With DFT (r2SCAN), we obtain for CsCl-type MnAu (remark: not the ground state) a volume of 17 Å³/atom.